[r2SCAN+rVV10] SnMgCuAgTe4 (space group I-4): magnetic moment = 0.0 Bohr magnetons per atom
[r2SCAN meta-GGA] Al4Pd2Mn (space group R-3m): magnetic moment = 0.0 Bohr magnetons per atom
[HSE06 hybrid DFT] cadmium pyrovanadate (space group C2/m): magnetic moment = 0.0 Bohr magnetons per atom
[r2SCAN meta-GGA] Ba3Ge4Ta6O26 (space group P-62m): magnetic moment = 0.0 Bohr magnetons per atom
[r2SCAN meta-GGA] CuCd24Zn7O32 (space group Cm) (remark: the magnetic order is undecided): magnetic moment = 0.0 Bohr magnetons per atom
[r2SCAN meta-GGA] K2Te5 (space group C2/m): magnetic moment = 0.0 Bohr magnetons per atom
[r2SCAN meta-GGA] dicalcium germanate (space group Pnma): magnetic moment = 0.0 Bohr magnetons per atom
[r2SCAN meta-GGA] Ni47Ge16Si (space group I4/mmm): magnetic moment = 0.0 Bohr magnetons per atom
[r2SCAN+rVV10] Sr2CuZn2 (space group C2/m): magnetic moment = 0.0 Bohr magnetons per atom
[r2SCAN meta-GGA] Au2Nb3 (space group I4/mmm): magnetic moment = 0.0 Bohr magnetons per atom
[r2SCANh] Ta16TiBa7O48 (space group P-31m) (remark: the magnetic order is undecided): magnetic moment = 0.0 Bohr magnetons per atom
[r2SCAN meta-GGA] Pd3Te2 (space group Ibam): magnetic moment = 0.0 Bohr magnetons per atom
[r2SCAN+rVV10] Tl2Cu2ZrTe4 (space group C2/m): magnetic moment = 0.0 Bohr magnetons per atom
[r2SCAN meta-GGA] FeMn2GeN (space group P4/mmm): magnetic moment = 0.5 Bohr magnetons per atom
[r2SCAN+D4] Bi2TbO4Br (space group P4/mmm) (remark: 4f moments left out): magnetic moment = 0.0 Bohr magnetons per atom
[r2SCAN+rVV10] Cd2KSb2 (space group P4/nmm): magnetic moment = 0.0 Bohr magnetons per atom
[r2SCAN+U] In2V2O7 (space group Pnma): magnetic moment = 0.2 Bohr magnetons per atom
[r2SCAN+U] CrCaO3 (space group Pnma): magnetic moment = 0.0 Bohr magnetons per atom
[r2SCAN+rVV10] SnPt2K2 (space group C2/c): magnetic moment = 0.0 Bohr magnetons per atom
[r2SCAN meta-GGA] Sm2MgS4 (space group Fd-3m) (remark: 4f moments left out): magnetic moment = 0.0 Bohr magnetons per atom
[r2SCAN meta-GGA] Zr5La3N8 (space group R-3m): magnetic moment = 0.0 Bohr magnetons per atom
[r2SCANh] Zr7Bi16SiO40 (space group Cm): magnetic moment = 0.0 Bohr magnetons per atom
[r2SCAN meta-GGA] Chevrel-phase Mo6NaSe8: magnetic moment = 0.0 Bohr magnetons per atom
[r2SCAN meta-GGA] Ga3Zn3Zr2 (space group Pmmm): magnetic moment = 0.0 Bohr magnetons per atom